Within r²SCAN, Cr2Te3O9 (space group P63/m) is found to have a formation energy per atom of -1.55 eV per atom.
Within r2SCAN+rVV10, TiHg2Te4 (space group I-4) is found to have a formation energy per atom of -0.30 eV per atom.
Within r²SCAN, In2Zr3N2 (space group R-3m) is found to have a formation energy per atom of -1.18 eV per atom.
Within r2SCAN+rVV10, K2Br (space group P63/mmc) is found to have a formation energy per atom of -1.25 eV per atom.
Cr2Ti6N8Te (space group Cmmm) was studied in r²SCAN, where its formation energy per atom equals -1.43 eV per atom.
U3V2O11(SeO4)3 (space group C2) was studied in r2SCAN+rVV10, where its formation energy per atom equals -2.06 eV per atom.
Within HSE06, AlGa3SbAs3 (space group Pmm2) is found to have a formation energy per atom of -0.42 eV per atom.
Within r²SCAN, Pt2Zr3N2 (space group R-3m) is found to have a formation energy per atom of -1.32 eV per atom.
Zn7HgMg24O32 (space group P4/mmm) was studied in HSEsol, where its formation energy per atom equals -2.48 eV per atom.
Li2BeGaAlS5 (space group C2) was studied in r2SCAN+rVV10, where its formation energy per atom equals -1.28 eV per atom.
PbF3 (space group Pmn21) was studied in HSE06+D3, where its formation energy per atom equals -2.13 eV per atom.
Within r²SCAN, Th2YCN2 (space group P-3m1) is found to have a formation energy per atom of -1.35 eV per atom.
RuBe2H6 (space group C2/m) was studied in r²SCAN, where its formation energy per atom equals 0.00 eV per atom.
Within r2SCAN+D4, Ge4Te5 (space group P-3m1) is found to have a formation energy per atom of -0.02 eV per atom.
Ba10O(PO4)6 (space group P-6) was studied in r²SCAN, where its formation energy per atom equals -3.11 eV per atom.
Ga7Mo16B16 (space group Pmm2) (non-spin-polarized) was studied in r²SCAN, where its formation energy per atom equals -0.40 eV per atom.
RbNaAl2Se4 (space group C2) was studied in r2SCAN+rVV10, where its formation energy per atom equals -1.22 eV per atom.
Ga11In12Si2P23 (space group Cm) was studied in r2SCANh, where its formation energy per atom equals -0.40 eV per atom.
TlKSO4 (space group Pnma) was studied in PBEsol, where its formation energy per atom equals -1.64 eV per atom.
Within r²SCAN, SrLa2W2ReN9 (space group P3c1) is found to have a formation energy per atom of -0.98 eV per atom.
In the lab, Ca2SiO4 (phase not stated) shows a formation enthalpy of -538 kcal/mol (298 K). x-Ca2SiO4 (space group P21/c) was studied in r²SCAN, where its formation energy per atom equals -3.31 eV per atom.
Within r2SCAN+rVV10, WCs2O4 (space group Pnma) is found to have a formation energy per atom of -2.40 eV per atom.
Within r2SCAN+rVV10, ZnCdTe2 (space group R3m) is found to have a formation energy per atom of -0.50 eV per atom.
ScVRu2 (space group P4/mmm) was studied in r²SCAN, where its formation energy per atom equals -0.52 eV per atom.